First-principles data

Q: What does HSE06 give for the N_O defect in melt-quenched amorphous InGaZnO₄ (quench rate: 270 K/ps) (former O site (originally 2 × Zn at 2.00/2.00 Å, 1 × In at 2.09 Å, 1 × Ga at 2.26 Å)) (remark: a learned potential made the glass; not checked against measurements, and a related check on crystals missed; a single hole may be bound too weakly; one site in one model; includes a lasting rearrangement of the glass)?
A: The (+/0) defect level below the bottom of the conduction band is 0.39 eV and the (+/0) defect level above the top of the valence band is 1.89 eV.